Simulation summary

crystal; symmetry; system; theory; remark; ionization energy [eV]
MoSSe; P-3m1; two-dimensional crystal, 3 layers thick; HSE06@PBE; doubtful; 5.42
Pt3Te2Se4; -; two-dimensional crystal; DFT-PBEsol; -; 5.32
beta-trisilicon tetranitride; P63/m; (0001)-oriented surface, film thickness 5.9 Å; r²SCAN+D3(BJ); -; 6.40
PbSnSTe; R3m; (11-20) surface, 8.8 Å film; revTPSS; -; 4.59
lithium alanate (LiAlH4); P-43m; (110)-oriented surface, film thickness 8.5 Å; DFT-HSE06; -; 7.45
SnSiO4; -; (010) thin film, ~9 Å slab cut parallel to the {100} planes of the tetragonal parent structure; DFT-PBEsol; -; 7.81
zinc-blende magnesium selenide; F-43m; (110)-oriented surface, film thickness 6.3 Å; HSE06@PBE; -; 6.60
Mg3SSe2; P-3m1; (10-10) surface, 6.6 Å film; DFT-r2SCAN; -; 4.42